electron-induced heterolytic cleavage InCl(NH2) → In(NH2)⁺ + Cl⁻ in the gas phase by ωB97M-V//ωB97X-D3(BJ) (remark: not checked against measurements) => reaction threshold energy from thermochemistry at 0 K 6.60 eV
gas-phase electron-impact dissociative ionization e + NH2Cl → NH2⁺ + Cl + 2e by PBE0-D3(BJ)//ωB97X-D3(BJ) (remark: not checked against measurements) => reaction threshold energy from thermochemistry at 0 K 13.66 eV
ion-pair production in the gas phase (e + AlH(AsH3) → AsH3⁺ + AlH⁻ + e) by ωB97M-V//ωB97X-D3(BJ) (remark: not checked against measurements; the neutral has a lower form) => reaction threshold energy from thermochemistry at 0 K 9.80 eV
gas-phase dissociative electron attachment e⁻ + Si(nPr)Cl2 → Si(nPr)Cl⁻ + Cl by ωB97M-V//ωB97X-D3(BJ) (remark: not checked against measurements) => reaction threshold energy from thermochemistry at 0 K 2.47 eV
electron-induced heterolytic cleavage AlH2(NH3) → AlH(NH3)⁺ + H⁻ in the gas phase by PBE0-D3(BJ)//ωB97X-D3(BJ) (remark: not checked against measurements) => reaction threshold energy from thermochemistry at 0 K 8.39 eV
gas-phase negative ion formation via e⁻ + MoHF → MoF⁻ + H by PBE0-D3(BJ)//ωB97X-D3(BJ) (remark: not checked against measurements; a ground state's spin is unsure) => reaction threshold energy from thermochemistry at 0 K 1.83 eV
gas-phase dissociative electron attachment e⁻ + Rh(hfac)(cod) → Rh(hfac)⁻ + cod, cod: 1,5-cyclooctadiene, hfac: hexafluoroacetylacetonato by PBE0-D3(BJ)//ωB97X-D3(BJ) (remark: not checked against measurements) => reaction threshold energy from thermochemistry at 0 K 2.11 eV
gas-phase electron-impact dissociative ionization e + SeO2(OH)2 → SeO(OH)2⁺ + O + 2e by ωB97M-V//ωB97X-D3(BJ) (remark: not checked against measurements; unsure, as CCSD(T) disagrees) => reaction threshold energy from thermochemistry at 0 K 12.87 eV
the gas-phase dissociative ionization e⁻ + Ru(allyl)Br(CO)2 → Ru(allyl)Br(CO) + CO⁺ + 2 e⁻ by B2GP-PLYP-D3(BJ)//ωB97X-D3(BJ) (remark: not checked against measurements) => reaction threshold energy from thermochemistry at 0 K 15.24 eV
the gas-phase dissociative electron attachment e⁻ + InHMeCl → InHMe + Cl⁻ by ωB97M-V//ωB97X-D3(BJ) (remark: not checked against measurements) => reaction threshold energy from thermochemistry at 0 K 0.71 eV
gas-phase dissociative electron attachment e⁻ + InH(OiPr) → In(OiPr) + H⁻ by CCSD(T)//ωB97X-D3(BJ) (remark: not checked against measurements) => reaction threshold energy from thermochemistry at 0 K 0.10 eV
gas-phase dissociative electron attachment e⁻ + SiMe2(SiH3) → SiMe(SiH3)⁻ + CH3 by PBE0-D3(BJ)//ωB97X-D3(BJ) (remark: not checked against measurements) => reaction threshold energy from thermochemistry at 0 K 1.58 eV
the gas-phase ion-pair formation e⁻ + MgBr(NH2) → MgBr⁺ + NH2⁻ + e⁻ by ωB97M-V//ωB97X-D3(BJ) (remark: not checked against measurements) => reaction threshold energy from thermochemistry at 0 K 10.45 eV
Cl atom loss on electron ionization of gaseous MoH2Cl3 leaving a rearranged MoH2Cl2⁺ cation and 2 free electrons by r²SCAN-D4//ωB97X-D3(BJ) (remark: not checked against measurements; a ground state's spin is unsure) => reaction threshold energy from thermochemistry at 0 K 12.16 eV
electron-induced heterolytic cleavage BCl2(OSiH3) → BCl(OSiH3)⁺ + Cl⁻ in the gas phase by B2GP-PLYP-D3(BJ)//ωB97X-D3(BJ) (remark: not checked against measurements) => reaction threshold energy from thermochemistry at 0 K 7.88 eV
gas-phase dissociative electron attachment e⁻ + GeMe3(CF3) → GeMe3 + CF3⁻ by r²SCAN-D4//ωB97X-D3(BJ) (remark: not checked against measurements) => reaction threshold energy from thermochemistry at 0 K 1.79 eV
the gas-phase dissociative ionization e⁻ + TaI2 → TaI + I⁺ + 2 e⁻ by CCSD(T)//ωB97X-D3(BJ) (remark: not checked against measurements; includes a large, rough spin-orbit shift; a ground state's spin is unsure) => reaction threshold energy from thermochemistry at 0 K 14.26 eV
gas-phase dissociative electron attachment e⁻ + guan → (CH3)2CHNC(N(CH3)2)NC(CH3)2 + H⁻, parent molecule: the neutral radical of the N,N'-diisopropyl-2-dimethylamidoguanidinato ligand by ωB97M-V//ωB97X-D3(BJ) (remark: not checked against measurements) => reaction threshold energy from thermochemistry at 0 K 0.34 eV
gas-phase ion-pair formation e⁻ + HfCl3(acac) → HfCl3⁺ + acac⁻ + e⁻, acac: acetylacetonato by B2GP-PLYP-D3(BJ)//ωB97X-D3(BJ) (remark: not checked against measurements) => reaction threshold energy from thermochemistry at 0 K 10.74 eV
gas-phase dissociative electron attachment e⁻ + Ir(CNMe) → Ir⁻ + CNMe, CNMe: methyl isocyanide by ωB97M-V//ωB97X-D3(BJ) (remark: not checked against measurements) => reaction threshold energy from thermochemistry at 0 K 1.12 eV
the gas-phase dissociative electron attachment e⁻ + VOBr2 → VBr2⁻ + O by B2GP-PLYP-D3(BJ)//ωB97X-D3(BJ) (remark: not checked against measurements) => reaction threshold energy from thermochemistry at 0 K 4.45 eV
gas-phase electron-impact dissociative ionization e + HN3 → N2H⁺ + N + 2e, parent molecule: hydrazoic acid by CCSD(T)//ωB97X-D3(BJ) => reaction threshold energy from thermochemistry at 0 K 12.44 eV
gas-phase ion-pair formation e⁻ + SiH3(tBu) → SiH3⁻ + tBu⁺ + e⁻ by PBE0-D3(BJ)//ωB97X-D3(BJ) (remark: not checked against measurements) => reaction threshold energy from thermochemistry at 0 K 8.55 eV
gas-phase dissociative ionization e⁻ + SbPhCl2 → SbCl2⁺ + Ph + 2 e⁻ by r²SCAN-D4//ωB97X-D3(BJ) (remark: not checked against measurements) => reaction threshold energy from thermochemistry at 0 K 11.01 eV
gas-phase ion-pair formation e⁻ + Si(NMe2)2(OH) → Si(NMe2)2⁺ + OH⁻ + e⁻ by B2GP-PLYP-D3(BJ)//ωB97X-D3(BJ) (remark: not checked against measurements) => reaction threshold energy from thermochemistry at 0 K 9.10 eV
dissociative electron capture by gaseous Fe(C4H6)(CO) to form the Fe(C4H6)⁻ anion and neutral CO, ligand: butadiene by B2GP-PLYP-D3(BJ)//ωB97X-D3(BJ) (remark: not checked against measurements; a ground state's spin is unsure) => reaction threshold energy from thermochemistry at 0 K 1.53 eV
electron-induced heterolytic cleavage WOF2 → WOF⁺ + F⁻ in the gas phase by PBE0-D3(BJ)//ωB97X-D3(BJ) (remark: not checked against measurements) => reaction threshold energy from thermochemistry at 0 K 11.49 eV
gas-phase dissociative ionization e⁻ + HfCp2(OH)2 → HfCp(OH)2 + Cp⁺ + 2 e⁻ by ωB97M-V//ωB97X-D3(BJ) (remark: not checked against measurements) => reaction threshold energy from thermochemistry at 0 K 12.05 eV
process WCl(NH2)(g) + e⁻ → W(NH2)(g) + Cl⁺(g) + 2e⁻ by PBE0-D3(BJ)//ωB97X-D3(BJ) (remark: not checked against measurements; a ground state's spin is unsure) => reaction threshold energy from thermochemistry at 0 K 17.81 eV
loss of Cl⁻ from SiCl2(NH2)2 on gas-phase electron attachment to leave neutral SiCl(NH2)2 by ωB97M-V//ωB97X-D3(BJ) (remark: not checked against measurements) => reaction threshold energy from thermochemistry at 0 K 1.45 eV
the gas-phase dissociative electron attachment e⁻ + NbS2 → NbS⁻ + S by PBE0-D3(BJ)//ωB97X-D3(BJ) (remark: not checked against measurements; a ground state's spin is unsure) => reaction threshold energy from thermochemistry at 0 K 3.81 eV
ionizing electron–AuCl(CO) collision producing AuCl + CO⁺ + 2e in the gas phase by r²SCAN-D4//ωB97X-D3(BJ) (remark: not checked against measurements) => reaction threshold energy from thermochemistry at 0 K 16.56 eV